Simulation summary

compound, symmetry, case, theory, result
CdZn₂SnO₄, "Pm, monoclinic", -, SevenNet-0 (machine-learned potential), minimum optical phonon frequency ω_min at the Γ point (imaginary modes negative) 57.68 cm⁻¹
GaP, -, applied [110]–[001] shear of +4.5%, PBE+D3(BJ), minimum optical phonon frequency ω_min at the Γ point (imaginary modes negative) 353.2 cm⁻¹
ZrHfN₂F₂, "P4̄m2, tetragonal", under uniaxial strain of +2% in the [110] direction, PBEsol, minimum optical phonon frequency ω_min at the Γ point (imaginary modes negative) 95.79 cm⁻¹; ε∞ (isotropic average) 6.467
RbPb2PBr2, P-6m2, +2% biaxial strain in the (0001) plane, PET-MAD-S 1.6 (machine-learned potential), minimum optical phonon frequency ω_min at the Γ point (imaginary modes negative) 25.62 cm⁻¹